Task: estimate the PBEsol on r2SCAN geometries result for niobium at the tantalum position in TaB2 (P6/mmm) (remark: not checked against measurements).
Answer: solution energy (against bulk Nb and bulk Ta) -0.26 eV

Q: What does RPBE on rescaled r2SCAN geometries give for a freestanding 4.94-nm-thick (110)-oriented thin film of W (Im-3m) (22 atomic layers, 300 K, current along [1-1-1]) (remark: not checked against measurements)?
A: The ballistic conductance per width is 57.1 G₀/nm, the ballistic conductance per cross-sectional area is 0.890 ×10¹⁵ S/m², the ratio to the bulk's ballistic conductance per area is 1.03 and the ratio to the bulk's conductivity (at the same constant relaxation time) is 0.932.

Q: What does BEEF-vdW + harmonic transition-state theory on rescaled rev-vdW-DF2 geometries and vibrations give for inward migration of atomic hydrogen at the (100) surface of copper (the most weakly bound atom of an adsorbed layer of 10.2 H atoms/nm² (6 per cell), with the others left on the surface, from its most stable site on the surface to that up to 2.15 Å deep, no tunneling) (remark: not checked against measurements; metastable, as a structure with another adatom moved lies lower; a lower minimum on the outer side makes the barrier from there higher; rough, as the saddle is mainly a motion of other atoms; the saddle leads to a state with another adatom moved)?
A: The log10 of the rate constant in s⁻¹ (200 °C) is 10.3, the log10 of the rate constant in s⁻¹ (300 °C) is 10.8 and the log10 of the rate constant in s⁻¹ (400 °C) is 11.2.

Task: estimate the rev-vdW-DF2//r2SCAN+rVV10 result for the etch step HCl(g) → Cl (on 3 Ti) + H (on 3 Ti) (HCl breaking its H-Cl bond) on adsorbate-free TiN(111) ending in a top layer of Ti (0.93 nm² cell) (remark: not checked against measurements; its electronic state is in doubt; r2SCAN+rVV10's magnetism here may be an artefact).
Answer: reaction energy (from the separated reactants to the product) -3.81 eV

Task: estimate the RPBE-D3//r2SCAN+rVV10 result for SiMe3(NMe2) adsorbed on hydroxylated monoclinic ZrO2(-111), with 2.3 terminal OH, 2.3 bridging OH and 2.3 H2O per nm² (coverage 0.75 per nm², intact) (remark: not checked against measurements).
Answer: adsorption energy (negative if bound) -0.78 eV

Q: What does HSE06 hybrid DFT give for niobium at the magnesium position in MgO (charge +2, spin 1/2, about D4h symmetry, nucleus: Mg with 6 O at 2.05 to 2.15 Å, 3.04 Å from the atom with the most spin, mean of 4 alike) (remark: the isotropic part lacks core polarization)?
A: The principal ²⁵Mg hyperfine value (smallest in size) is -0.75 MHz, the principal ²⁵Mg hyperfine value (middle in size) is -0.77 MHz and the principal ²⁵Mg hyperfine value (largest in size) is -1.21 MHz.

Q: What does RPBE give for Sn transport along the (11-22)/[1-100] symmetric tilt grain boundary in hexagonal close-packed Ru (remark: the same calculation in r2SCAN missed its lab check)?
A: The activation energy including any defect formation (along [1-100]) is 3.76 eV, the activation energy including any defect formation (along [11-2-3]) is 3.37 eV, the activation energy in the easiest direction minus the bulk's is -1.07 eV and the activation energy in the easiest direction minus the bulk's, plus the segregation energy is -1.60 eV.

Task: estimate the rev-vdW-DF2//r2SCAN+rVV10 result for the reaction SbCl3(g) → SbCl2* + Cl* (dissociative adsorption; SbCl2 goes to the Si rest atom and Cl to the Si adatom) at an adatom and the nearest rest atom (bare Si and bare Si) on clean (111) surface of silicon in its 2×2 adatom reconstruction (1.54 nm² cell) (remark: r2SCAN+rVV10 missed its lab check on barriers).
Answer: activation barrier (from the adsorbed state) -0.04 eV, transition-state energy (relative to the separated reactants) -0.85 eV and overall barrier (largest rise from any state to a later one) 0.00 eV

Q: What does HSE06 hybrid DFT give for Be on Ga's site next to a vacancy of Sb in zinc-blende GaSb (F-43m) (in its lowest form at each charge) (remark: not checked against measurements)?
A: The relaxation volume (charge +2, Fermi level at the valence band top) is 16.8 Å³, the relaxation volume (charge +2, Fermi level at the conduction band bottom) is 65.8 Å³, the slope of the formation energy with tensile biaxial strain in the (001) plane (charge +2, Fermi level at the valence band top) is -65 meV/%, the slope of the formation energy with tensile strain under uniaxial stress along [110] (charge +2, Fermi level at the valence band top, minimum over orientations) is -35 meV/% and the slope of the formation energy with tensile strain under uniaxial stress along [110] (charge +2, Fermi level at the valence band top, maximum over orientations) is -28 meV/%.

Q: What does r2SCAN molecular dynamics give for the O primary knock-on atom (PKA) in HfO2 (monoclinic baddeleyite structure, axes a < b < c, β = 99°, bonded to 3 Hf, 192-atom cell at 0 K, kicked along [0.28 -0.91 -1], 45° from pointing at a bonded neighbour, on a line that passes 0.3 Å from the O atom 2.5 Å ahead)?
A: The farthest excursion of the struck atom (after a recoil of 11.9 eV) is 1.08 Å, the farthest excursion of the struck atom (after a recoil of 17.2 eV) is 1.39 Å, the farthest excursion of the struck atom (after a recoil of 20.6 eV) is 1.69 Å, the farthest excursion of the struck atom (after a recoil of 24.8 eV) is 2.21 Å, the farthest excursion of the struck atom (after a recoil of 29.7 eV) is 2.56 Å and the farthest excursion of the struck atom (after a recoil of 35.7 eV) is 2.71 Å.

Task: estimate the LC-ωPBE-D3(BJ)/SMD//B3LYP-D4 result for the aqueous cleavage of the Si-O bond of Si(C(CH3)3)(OH)2-OSiH3 (a cluster model of a low-k film or a silane's monolayer) by acid hydrolysis with H3O⁺ (3 further explicit waters, etchant at 1 mol/L, associative path) (remark: this method missed its lab check; probably too high, as the hydronium must stay beside the bond).
Answer: Gibbs energy of the reactant complex relative to the separated reactants (25 °C) 31.4 kJ/mol, Gibbs energy of the first transition state relative to the separated reactants (Si-O forms and 2 H transfers, 25 °C) 105.9 kJ/mol, Gibbs energy of the intermediate relative to the separated reactants (adduct, 25 °C) 102.9 kJ/mol and Gibbs energy of the product complex relative to the separated reactants (25 °C) 52.0 kJ/mol

Task: estimate the r2SCAN ΔSCF on r2SCAN+rVV10 geometries result for a Hf atom (in C4H11HfO2; bonded to H and 2 O, and to 2 O of the surface) of the adsorbed product of the step O-Hf(OEt)3* → O-HfH(OEt)2* + MeCH=O (earlier: Hf(OEt)4 monomer binds at O-H and loses OEt as EtOH) on α-cristobalite SiO2(101) with 4.9 single silanols per nm² (coverage 0.61 per nm²) (remark: not checked against measurements; the product may have lower forms; less sure for a transition metal in a compound).
Answer: core-level Hf 4f7/2 binding-energy shift (relative to Hf bonded to 4 O in gaseous Hf(OEt)4) 0.50 eV, initial-state part of the Hf 4f7/2 shift (relative to Hf bonded to 4 O in gaseous Hf(OEt)4) 1.10 eV and final-state (screening) part of the Hf 4f7/2 shift (relative to Hf bonded to 4 O in gaseous Hf(OEt)4) -0.60 eV

Q: What does DFT (PBEsol) give for interstitial O at the Σ5 (310)[001] symmetric tilt grain boundary in θ-CuAl2 (one solute atom per 0.91 nm²) (remark: not checked against measurements; the fracture surfaces are metastable)?
A: The Rice-Wang change in the work of separation per solute atom (negative if embrittling) (solute at its most stable site on either fracture surface) is -0.41 eV.

Task: estimate the PBE0-D3(BJ)//ωB97X-D3(BJ) result for the gas-phase dissociative ionization e⁻ + PH2(SMe) → PH2 + SMe⁺ (rearranged) + 2 e⁻ (remark: not checked against measurements).
Answer: thermochemical threshold energy at 0 K 10.70 eV

Q: What does LC-ωPBE-D3(BJ)/SMD//B3LYP-D4 with no outer waters give for the aqueous conversion of [Bi(C6H4O2)(OH)(H2O)2] (roughly square pyramidal, singlet, ligand bound by 2 phenolic O) to [Bi(C6H4O2)(OH)(H2O)] (seesaw, singlet, ligand bound by 2 phenolic O) (balanced by liquid water; ligand, in any protonation state: catecholate) (remark: not checked against measurements)?
A: The standard Gibbs energy change at 25 °C is -9.0 kJ/mol.

Q: What does DFT-LDA give for perovskite BaTiO3 with 1 Mg for Ti and 2 La for Ba in 8 formula units (lowest arrangement found, stress-free, space group Amm2, pseudocubic axes a ≤ b ≤ c, single domain at 0 K and fixed strain) (remark: the same calculation in r2SCAN+rVV10 missed its lab check; functionals disagree on whether it's polar; the cell is polar, so this may be a frozen ferroelectric's response)?
A: The permittivity between fields of ±1 MV/cm (along a) is 168, the polarization induced by 1 MV/cm (along a) is 14.75 μC/cm² and the energy density stored at 1 MV/cm (along a) is 5.01 J/cm³.

Task: estimate the ωB97M-V/SMD//B3LYP-D4 result for the first saddle point along the path for aqueous-phase Si–N cleavage by H2F3⁻ in a Si(NHSiH3)(NH2)2–NH2 cluster representing silicon nitride (3 further explicit waters, etchant at 1 mol/L, associative path; at this point: Si-F forms).
Answer: Si-N Wiberg bond order (bond to the leaving group) 0.81, intrinsic atomic orbital charge on the central Si 1.75 e, intrinsic atomic orbital charge on the leaving N -1.06 e and Si-F Wiberg bond order (forming bond) 0.14

Task: estimate the DFT (PBEsol) result for F atoms randomly occupying interstitial sites in ScAl3 (Pm-3m) (12.0 per 100 lattice sites) (remark: the interstitials may not be on their most stable site; not fully relaxed).
Answer: density 3.04 g/cm³ and volume change from the perfect crystal with as many sites (uncertain by 0.5 points or more) 9.0 %

Task: estimate the HSE06//r2SCAN+rVV10 result for the reaction HCl(g) → HCl(surface, split or whole) on 4H-SiC(000-1), with one H on each top C atom, after adsorbing 6.1 HCl per nm² (0.98 nm² cell) (remark: r2SCAN+rVV10 missed its lab check on metals; a rebuilt layer, which a real surface needn't reach; on the hexagonally stacked one of this polytype's two terraces).
Answer: mean reaction energy (from zero up to this coverage) -0.38 eV and mean reaction energy (from 4.1 per nm² up to this coverage) -0.33 eV

Q: What does r2SCAN meta-GGA give for cobalt at the zirconium position in orthorhombic ZrPbO3 (remark: this charge state isn't settled)?
A: The distance from the Co atom to its nearest neighbour, O (charge -1) is 1.83 Å and the displacement of the Co atom from the lattice site (charge -1) is 0.07 Å.

Task: estimate the HSE06 hybrid DFT result for Zn on the Si site near the a-SiO2/a-InGaZnO4 heterointerface (interface model 2) (1.6 Å into the amorphous SiO2 from interface 2, at a site bonded to 4 O) (remark: one site in one model; a metastable level; includes a wider rearrangement of the stack; not converged with the cell's size; this method missed its lab check).
Answer: transition level above valence band of amorphous InGaZnO4 (0/-1) 1.70 eV, transition level below conduction band of amorphous InGaZnO4 (0/-1) 0.93 eV, transition level above valence band of amorphous SiO2 (0/-1) 2.52 eV, transition level below conduction band of amorphous SiO2 (0/-1) 4.96 eV, transition level above valence band of amorphous InGaZnO4 (-1/-2) 0.94 eV and transition level below conduction band of amorphous InGaZnO4 (-1/-2) 1.68 eV

Task: estimate the HSE06 hybrid DFT result for erbium at the scandium position in Al7ScN8 (Cm) (an ordered alloy).
Answer: highest stable charge 1 e and lowest stable charge 0.00 e

Task: estimate the r2SCAN meta-GGA result for a Zn atom (neighbours O at 1.95, 1.95, 2.01 and 2.04 Å; nearest metal Zn at 2.78 Å; 2.17 Å from the defect) at interstitial H (charge +1; as a hydroxyl; nearest metals Zn at 2.2 Å, Zn at 2.3 Å, Zn at 2.5 Å, Zn at 2.7 Å and Zn at 2.7 Å) in amorphous indium zinc oxide with an atomic In:Zn ratio of 1:3 (remark: not checked against measurements; a learned potential made the glass; without the cell's charged background, about 0.2 eV higher per unit of positive charge; with the core hole its sign may differ).
Answer: initial-state Zn 1s binding-energy shift (relative to its element's mean in the defect-free film) -0.02 eV and initial-state Zn 1s binding-energy shift (relative to the same atom without the defect) 0.36 eV

Task: estimate the HSE06 ΔSCF on r2SCAN geometries result for an O atom (of a hydroxyl; neighbours Zn at 1.96 Å (which has 4 O), Zn at 2.00 Å (5 O), In at 2.29 Å (6 O); H at 1.020 Å; 1.02 Å from the defect) at interstitial H (charge +1; as a hydroxyl; nearest metals Zn at 2.4 Å, Zn at 2.4 Å, Zn at 2.5 Å, In at 2.7 Å and Zn at 2.8 Å) in amorphous In-Ga-Zn oxide (In:Ga:Zn = 1:1:2) (remark: a learned potential made the glass; includes a lasting rearrangement of the glass; without the cell's charged background, about 0.2 eV higher per unit of positive charge).
Answer: core-level O 1s binding-energy shift (relative to its element's mean in the defect-free film) 0.77 eV

Q: What does rev-vdW-DF2 give for an ordered monolayer of the amine C4H11N (R-NH2 → RNH2*, R = butyl) on unmodified iridium (111) (3.93 molecules per nm², 1 per cell)?
A: The number of gauche bonds in the tails is 0 per cell, the mean number of bonds to the surface is 1 per molecule and the bond length from the molecule's N to the surface's Ir is 2.18 Å.

Q: What does r2SCAN meta-GGA give for interstitial O in the Σ11 (113)[1-10] symmetric tilt GB of CaF2-structured CoSi2 (one solute atom per 0.94 nm²) (remark: not checked against measurements; it's nearly two separate defects in one place; on the faces it's nearly two separate defects; the host has moments that may be an artifact; the fracture surfaces are metastable)?
A: The Rice-Wang change in the work of separation per solute atom (negative if embrittling) (solute left where the cleavage finds it) is -1.25 eV, the change in the work of separation per area (solute left where the cleavage finds it) is -0.21 J/m² and the free-surface segregation energy from an interstitial site in bulk CoSi2 (negative if bound) (solute left where the cleavage finds it) is -2.48 eV.

Task: estimate the RPBE//rev-vdW-DF2 result for the reaction Ni(dmap)2* → Ni(dmap)* + dmap* on Al/Ni-terminated NiAl(110) precovered with 7.3 CH3 per nm² (1.64 nm² cell, dmap: 1-dimethylamino-2-propoxide) (remark: only an estimate, as no saddle converged; DFT didn't follow the whole path; the reactant is unbound in this method, so this means little).
Answer: activation barrier from the adsorbed reactant 2.98 eV

Q: What does r2SCAN meta-GGA give for a (101) twin grain boundary in MnP-type NiSi decorated with interstitial O atoms (0.99 solute atoms per nm²) (remark: not checked against measurements; a lower structure may exist)?
A: The segregation energy from the same sort of site in bulk NiSi (negative if bound) (most stable site) is -1.94 eV.

Q: What does HSE06 hybrid DFT give for a regular near-interface Si–Si bond in SiO2/Si(001) model 3 (1.6 Å into the Si from interface 1, total charge 0, reaction: Si-Si + HCl → Si-Cl + H-Si) (remark: one path at one site in one model; not checked against measurements)?
A: The energy of the initial state relative to the neutral site alone and HCl in the gas is 0.75 eV and the energy of the final state relative to the neutral site alone and HCl in the gas is 1.25 eV.

Q: What does ωB97X-D3(BJ) give for gaseous MoO2(NH2)Cl?
A: The dipole moment is 3.86 D.

Task: estimate the HSE06 on r2SCAN+rVV10 geometries result for polar orthorhombic (Pca21) HfO2 with Sc on 6.25% of the cation sites and compensating vacancies on 1.56% of the O sites ((001) film at -2% biaxial strain, one quasi-random Hf30Sc2O63 cell, uniform polarization reversal with the polar and spacer layers swapping roles).
Answer: calculated band gap (at the transition state) 5.66 eV

Q: What does LAK on r2SCAN geometries give for a Ga atom (bonded to 4 O; 3.07 Å from the defect) at an O vacancy holding one H (charge -1; as H on metal; the missing O was bonded to 1 In, 1 Ga and 1 Zn; nearest metals In at 1.6 Å, Zn at 1.9 Å, Ga at 2.1 Å, Ga at 3.1 Å and Ga at 3.3 Å) in amorphous In-Ga-Zn-O (In:Ga:Zn = 1:2:1) (remark: such values missed their lab check; a learned potential made the glass; it may ionize in a larger cell; metals trap two of the electrons, and in HSE06 such forms are almost never as stable as charge +1; includes a lasting rearrangement of the glass; the sign means little, as η is near 1)?
A: The quadrupole coupling C_Q of ⁷¹Ga is -19.9 MHz.